Computed values

| Compound | Symmetry | System | Functional | Remark | Result | measured |
|---|---|---|---|---|---|---|
| ordered In0.4Al0.6Sb | #1 | neutral V_Al (site 3 of 3), 30-atom host supercell | DFT-LDA | doubtful | net spin moment of the cell 0.000 μB; largest spin moment on one atom 0.000 μB | - |
| HfSn3O8 | #121 | - | DFT (PBE) | - | energy of formation -2.0 eV/atom | - |
| NiSi3P4 | I-42m | Ga substituting for Si (site 1 of 2), 1 in 12 | DFT (PBE) | - | theoretical widest gap near the Fermi level 0.253 eV; theoretical gap between filled and empty levels 0.000 eV | - |
| ordered In0.2Al0.8 (110) | #139 | 6.3 Å thick layer | DFT (PBE) | - | surface energy 0.7 J/m2 | - |
| AuGa (001) | #62 | 12.9 Å thick layer | PBE+D4 | doubtful: it includes the strain energy of another functional's geometry | surface energy 1.3 J/m2 | - |
| Li2ZrRh4Bi | #166 | - | PET-OMAD-S (machine-learned potential) | - | shear modulus (Hill average) 55.64 GPa; Young's modulus (Hill average) 148.1 GPa; elastic constant C11 226.1 GPa; elastic constant C12 110.4 GPa; elastic constant C13 99.26 GPa; elastic constant C33 240.2 GPa | - |
| chalcopyrite CuInSe2 | I-42d | (110) surface, 6.2 Å film | PBE+D4 | - | electron affinity 4.3 eV | CuInSe2 (chalcopyrite, I-42d): electron affinity 4.58 eV (300 K) |
| rock-salt tin monoselenide | #225 | - | PET-OMAD-S (machine-learned potential) | - | shear modulus (Hill average) 22.42 GPa; Young's modulus (Hill average) 59.40 GPa; elastic constant C11 136.3 GPa; elastic constant C12 16.61 GPa; elastic constant C44 9.94 GPa; Poisson's ratio (Hill average) 0.325 | SnSe (α, Pnma): shear modulus 16 GPa, Young's modulus 39 GPa, Poisson's ratio 0.22 |
| ordered Zr0.25Ti0.75B2 | #191 | - | r2SCAN meta-GGA | - | density 4.939 g/cm³; mean distance to the nearest neighbour 1.964 Å; lattice constant a 6.128 Å; lattice constant c 3.322 Å; mean distance from Ti to its 12 nearest neighbours 2.418 Å | - |
| Sc3InAlGaN6 | #8 | - | DFT (PBEsol) | doubtful | static permittivity 44 | - |
| sodium (Na) | #223 | (001)-oriented surface, 4.1 Å thick layer | DFT (PBE) | - | density of states within about 0.2 eV of the Fermi level 0.985 states/eV per atom | - |
| In3GaSe3S | Cm | sheet, 1 layer | PET-OMat-S+D3(BJ) (machine-learned potential) | - | energy of formation -0.5 eV/atom | - |
| TiMoC | P3m1 | (11-20) surface, 7.5 Å film | DFT (PBEsol) | doubtful: it includes the strain energy of another functional's geometry | surface energy 3.3 J/m2 | - |
| TaNb2WO8 | Cmm2 | (010) surface, 3.5 Å film | DFT (PBE) | doubtful: it includes the strain energy of another functional's geometry | surface energy 1.3 J/m2 | - |
| HgMg4ZnS4Se2 | #8 | - | r2SCAN meta-GGA | - | hole mass (harmonic mean over directions) 0.623 m_e; energy of mixing from HgZn5S4Se2 and HgMg5S4Se2 in the Cm structure 11.60 meV/atom | - |
| CdZnSSe (11-20) | #156 | 4.0 Å thick layer | DFT (PBE) | - | electron affinity 3.5 eV | - |
| CaCuAlSb2 (11-20) | #156 | 8.8 Å thick layer | DFT (PBE) | - | theoretical band gap 0.5 eV | - |
| SnSi5C6 | P31m | Al substituting for Si (site 2 of 2), 1 in 15 | DFT (PBE) | - | substitution energy 1.3 eV | - |
| Ta2NbIr (110) | #225 | 4.5 Å thick layer | DFT (PBEsol) | - | density of states within about 0.2 eV of the Fermi level 1.057 states/eV per atom | - |
| WMo3S4Te4 | #156 | Se_S (site 3 of 4), on 1 of 16 sublattice sites | r²SCAN+rVV10 | - | theoretical gap between filled and empty levels 0.000 eV | - |
| Sb2Se3 | Pnma | sheet, 2 layers | DFT-LDA | - | electron affinity 4.5 eV | Sb2Se3 (Pnma): electron affinity 4.15 eV |
| LaIn3 | #221 | - | vdW-DF-C09 | doubtful | mean Fermi velocity 4.922 10⁵ m/s | - |
| MoW3Te8 | Pm | - | MS2 | - | density of states within about 0.4 eV of the Fermi level 0.295 states/eV per atom | - |
| InGa2AlO6 | #8 | - | HSE06@PBE | - | theoretical widest gap near the Fermi level 3.629 eV; theoretical gap between filled and empty levels 3.629 eV | - |
| V2Cl (001) | #21 | 5.7 Å thick layer | DFT-LDA | - | density of states within about 0.2 eV of the Fermi level 2.430 states/eV per atom | - |
| Ba3SrMo4O16 | #1 | N_O (site 16 of 16), on 1 of 32 sublattice sites | r2SCAN meta-GGA | - | substitution energy 5.2 eV | - |
| delafossite copper indium oxide (10-10) | #166 | 3.9 Å thick layer | DFT (PBE) | - | work function 5.6 eV | - |
| cadmium antimonide (CdSb) | #61 | (010)-oriented surface, 4.1 Å thick layer | DFT-LDA | - | theoretical band gap 0.9 eV | bulk CdSb (Pbca): band gap 0.5 eV |
| GaAs | Cmc21 | under +1% of biaxial strain in the (10-10) plane | HSE06 hybrid DFT | - | theoretical widest gap near the Fermi level 1.190 eV; theoretical gap between filled and empty levels 1.190 eV | unstrained GaAs (F-43m): band gap 1.43 eV (bulk) |
| Nb6PtAu | #200 | - | DFT-LDA | - | volume 17 Å³/atom | - |
| TaWCSi | #2 | neutral V_Ta (16-fold site), biaxial ε∥ = +1.2%, (001) plane in the ordered lattice's basis, cell size 24 atoms | DFT (PBEsol) | - | largest shift of a host atom 0.133 Å | - |
| Ag2PbO2 | C2/c | Zn substituting for Ag (6-fold site), 25% Zn | DFT (PBE) | - | lattice constant a 8.728 Å; lattice constant b 9.196 Å; lattice constant c 6.255 Å; mean distance from the doped site to its 2 nearest neighbours 1.885 Å; change in volume per atom -1.345 % | - |